Computed values

[HSE06] BaCu2SnS4 (Ama2): theoretical Eg (direct) = 2.11 eV, theoretical electronic band gap Eg with SOC included = 2.08 eV, crystal density = 4.48 g/cc, E_compound − E_competing phases = -42 meV atom⁻¹; vs experimental value: BaCu2SnS4 (phase not stated): band gap 2.0 eV (approximate experimental value); BaCu2SnS4 (trigonal, P31): band gap 1.96 eV, density 4.532 g/cm³ (directly measured density)
[HSE06] tetragonal Ag₂ZrCl₆ (P4₂/mnm, no. 136): theoretical Eg (direct) = 3.42 eV
[HSE06] CuReO4 (I-4): theoretical Eg (direct) = 2.76 eV
[HSE06] tetragonal Li₄Zn₃S₅ (P4̄m2, no. 115): theoretical Eg (direct) = 3.59 eV
[HSE06] GdAsO4 (P4/nbm): theoretical Eg (direct) = 5.58 eV
[r2SCAN] orthorhombic VO (Pmmn, no. 59): theoretical Eg (direct) = 1.91 eV
[HSE06] orthorhombic Ti₂GeO₆ (Pbcn, no. 60): theoretical Eg (direct) = 4.21 eV, theoretical electronic band gap Eg with SOC included = 4.03 eV
[HSE06] triclinic Na₃CuNb₂Sb₂O₁₂ (P1̄, no. 2): theoretical Eg (direct) = 1.34 eV
[HSE06] triclinic Bi₄Nb₄O₁₅Cl₂ (P1̄, no. 2): theoretical Eg (direct) = 3.97 eV, theoretical electronic band gap Eg with SOC included = 3.42 eV
[HSE06] monoclinic B₂O₃ (Pc, no. 7): theoretical Eg (direct) = 7.85 eV
[HSE06] MgS (P63/mmc): theoretical Eg (direct) = 4.71 eV
[HSE06] beta-YSF: theoretical Eg (direct) = 4.36 eV, theoretical electronic band gap Eg with SOC included = 3.53 eV